First-principles data

We ran GGA-PBEsol on the (010) face of Nb2Cr2CN in P21/m, No. 11 (4.6 Å film) (remark: doubtful) and found that its electronic DOS in a window of about ±0.2 eV centered on the Fermi energy is 0.768 states/eV per atom, its spin polarization near EF is 29.54 % and its maximum site-projected spin moment is 1.927 μ_B.

When the (11-20) face of MoCoNiSi3 in R3m, No. 160 (3.8 Å film) is calculated with GGA-PBEsol, the electronic DOS in a window of about ±0.2 eV centered on the Fermi energy is 0.989 states/eV per atom.